Computed values

| compound | case | method | remark | lowest barrier for a single hop [eV] | solution energy at the saddle point of the lowest-barrier hop, relative to bulk Ga [eV] |
|---|---|---|---|---|---|
| Ga interstitial in a-TaN | seeded in the largest open-volume sites and relaxed, site-averaged | r2SCAN | this method missed its lab check; a learned potential made the glass; the glass settled further at some sites; single hops understate the barrier to diffusion | 1.71 | 3.00 |